Computed values

With PBE+D3(BJ), we obtain for V2Mo2O11 (R-3m) an effective mass of electrons of 0.65 m0. With Stillinger-Weber (force field), we obtain for a sheet of W2MoS6 (+4.8% uniaxial strain along a shortest lattice vector) an elastic strain energy of 21.41 meV atom⁻¹ and a 2D uniaxial stress σ (positive in tension) of 4.896 N/m. Calculations on NbTiO4 (P4/mmm, No. 123) (uniaxial strain ∥ [001]: +0.8%) with PBEsol yield an average transverse strain of -0.144 %. Calculations on Fe3Pt2Ni3 (P4mm) with MACE-MPA-0 (machine-learned potential) yield a G_H of 83.85 GPa, a Young's modulus (Voigt–Reuss–Hill average) of 220.3 GPa, an elastic stiffness constant C11 of 255.0 GPa, an elastic stiffness constant C12 of 167.7 GPa, an elastic stiffness constant C13 of 159.5 GPa and an elastic stiffness constant C33 of 292.2 GPa. Calculations on ordered Sn0.5Ge0.5F4 (C2/m, No. 12) (uniaxial strain ∥ [010]: +2%) with PBE+D3(BJ) yield a computed energy gap of 3.4 eV. Calculations on Zn2GaAl3O8 (Cm) (+1.5% biaxial strain in the (001) plane) with PBEsol+D3(BJ) yield a m_h* (harmonic average over directions) of 1.463 m0. With r2SCAN, we obtain for rock-salt SnAs (Fm-3m) a volume per atom of 24 A^3/atom. With PBEsol, we obtain for ordered Mg0.8Zn0.2O (I4/mmm, No. 139) (remark: doubtful: it includes the strain energy of another functional's geometry) a ΔH_f of -2.5 eV atom⁻¹. Calculations on NbMo3S8 (Pmm2, No. 25) with PBE+D3(BJ) yield a volume per atom of 17 A^3/atom. With LDA, we obtain for ordered CsNbI1.5Br1.5 (Amm2, No. 38) a volume per atom of 32 A^3/atom. With PBE, we obtain for ZrWB4 (P-6m2, No. 187) a ΔH_f of -0.5 eV atom⁻¹. Calculations on SiSn (Cm) with PET-OMAD-S (machine-learned potential) yield a volume per atom of 27 A^3/atom. With HSE06@PBE, we obtain for BaHfS3 (P63/mmc, No. 194) a computed direct gap E_g,dir of 1.078 eV. With PBEsol, we obtain for BaCdC2O6 (R-3m, No. 166) a θ_D^el of 311.2 K. Calculations on TiNbAl4 (Amm2) with PET-MAD-S 1.6 (machine-learned potential) yield a G_H of 77.74 GPa and a Young's modulus (Voigt–Reuss–Hill average) of 190.1 GPa. Calculations on PdS2 (Pbca) (-0.8% biaxial strain in the (010) plane) with PBE+D3(BJ) yield a maximum first-shell bond length around palladium of 2.338 Å and a strain perpendicular to the (010) plane of 0.255 %. Calculations on NiO2 (Fd-3m, No. 227) with LDA (VWN) (remark: doubtful: it includes the strain energy of another functional's geometry) yield an E − E(R-3m) of -3.55 meV atom⁻¹. With PBEsol, we obtain for CsSrBr3 (Cm) (remark: doubtful) a m_h* (harmonic average over directions) of 1.676 m0. Calculations on L12 InPt3 (Pm-3m, No. 221) with r2SCAN+rVV10 yield a bulk modulus K of 229 GPa. With HSE03, we obtain for In2GeSiO7 (Cm, No. 8) a computed energy gap of 4.0 eV. With PBEsol, we obtain for ordered AlP0.5As0.25Sb0.25 (Pmm2, No. 25) (biaxially strained by -2% in the (010) plane) an elastic strain energy of 8.765 meV atom⁻¹ and a half-trace of the in-plane stress tensor (compression negative) of -3.010 GPa. With LDA, we obtain for FeRhNi2 (Pmm2, No. 25) (in the unit cell of FeCoNi2) a magnetic moment per atom of 1.0 μ_B/atom. With PBEsol, we obtain for FeCo3 (Pmm2, No. 25) (+1% biaxial (001) strain at constant perpendicular cell length) a DOS near E_F (about ±0.2 eV) of 1.135 states/eV per atom, an average electron speed at the Fermi level of 2.189 10⁵ m/s, a spin polarization P close to the Fermi level of -55.76 %, a largest on-site spin moment of 2.396 μB, an elastic strain energy of 2.535 meV atom⁻¹ and a half-trace of the in-plane stress tensor (compression negative) of 4.555 GPa. With LAK, we obtain for KMoTl2F6 (Fm-3m, No. 225) a magnetic moment per atom of 0.3 μ_B/atom. With r2SCAN, we obtain for B2 NiAl (Pm-3m, No. 221) (remark: doubtful: it includes the strain energy of another functional's geometry) an E − E(Amm2) of -213.5 meV atom⁻¹. Calculations on Be3La2P4 (P-6m2, No. 187) with r2SCAN+D3(BJ) yield a ΔH_f of -0.8 eV atom⁻¹. Calculations on AgFeGa4Se8 (C2, No. 5) (sheared by +4.5% between the [010] and [100] axes) with PBE yield a magnetic moment per atom of 0.3 μ_B/atom. With BLYP, we obtain for Ag2GaVTe4 (I-4) (+1% uniaxial strain along [001]) a magnetic moment per atom of 0.2 μ_B/atom. With PBEsol, we obtain for Cd6S5Se (P3m1, No. 156) (remark: doubtful) a static dielectric constant of 10. With PET-OMat-S (machine-learned potential), we obtain for TiVO4 (Pmn21) (+4.5% shear strain between [001] and [100]) an elastic strain energy of 4.905 meV atom⁻¹ and a shear stress σ_s of 2.062 GPa. With GFN1-xTB (tight binding), we obtain for ordered WSe0.25S1.75 (Cm, No. 8) a m_h* (harmonic average over directions) of 0.676 m0. Calculations on ordered PbZr0.5Ti0.5O3 (P4/mmm, No. 123) with PBEsol yield a unit cell dimension a of 5.684 Å, a length of lattice vector c of 4.061 Å, a D_calc of 8.220 g cm⁻³ and a ⟨d_NN⟩ of 2.149 Å.